DFT results

A Hf_In-V_Ga pair in InGaZnO₄ (indium gallium zinc oxide) [P2/m] (ordered cation sublattice, most stable configuration taken separately for each charge state) was studied in DD-r2SCAN (remark: not checked against measurements), where its E(−1/−2) - E_VBM equals 2.09 eV, its linear pressure coefficient of ε(-1/-2) − E_VBM equals -5 meV/GPa and its ∂(E_CBM − ε(-1/-2))/∂P equals 28 meV/GPa.